Calculated properties

1. bare (101) surface of anatase TiO$_{2}$, ordered monolayer of the phosphonic acid C7H9O3P (R-PO(OH)2 → RPO3H* + H*, R = benzyl, H* on a surface anion), 5.17 molecules per nm², 2 per cell: optB88-vdW on rev-vdW-DF2 geometries (remark: this kind of calculation missed its lab check; such changes were mostly too negative; protons moved, so the layer isn't quite the equation's product) ΔΦ (vacuum level shift, no band bending) -1.24 eV
2. reaction Co(tmeda)Cl2* → Co(CH3N(CH2)CH2CH2N(CH3)CH3)Cl2* + H* on Co/Si-terminated CoSi(100) precovered with 5.1 CH3 per nm², 1.56 nm² cell, tmeda: tetramethylethylenediamine: rev-vdW-DF2 (remark: this method missed its lab check on clean surfaces' barriers; the barrier may be too low, as DFT didn't follow the whole path; the clean surface was searched harder than the layer; it binds differently on the clean surface) ΔE$_{TS}$ relative to the clean surface (gas-phase reference for both) 2.24 eV
3. amorphous HfO$_{2}$ after 5.0 per nm² O-to-2 Cl replacements on the bare surface, recoil ejection of HfCl3 from the surface, kick along the outward normal to the group HfCl3 as a whole, which has 1 Hf-O and 2 Hf-Cl bonds to the surface and whose Hf lies 1.94 Å below the highest atom, 1.19 nm² cell at 0 K: r²SCAN molecular dynamics (remark: not checked against measurements; may be off, as the trajectory didn't conserve energy well; a learned potential made the glass) estimated outward kinetic energy of the ejected HfCl$_{4}$ after a recoil of 2.429 eV 0.06 eV
4. Mo$_{5}$Si$_{3}$ thermal ALD with alternating MoCl$_{5}$ and Si$_{3}$H$_{8}$ pulses, MoCl$_{5}$ first, on Si-terminated Mo$_{5}$Si$_{3}$(110), doses: 10 Pa for 2 s then 100 Pa for 10 s, with 5 s purges: a mean-field microkinetic model on optB88-vdW//rev-vdW-DF2 (worse than guessing on published processes) (remark: this model missed its lab check; some by-products' volatility is assumed; no growth of Mo5Si3, with solid MoCl2 favoured; that may be false, as this functional puts deposition too far uphill; the amount may depend on the film's assumed reach) net number of Mo atoms deposited per unit area per cycle at 200 °C 0.00 atoms/nm², net number of Si atoms deposited per unit area per cycle at 200 °C 0.00 atoms/nm²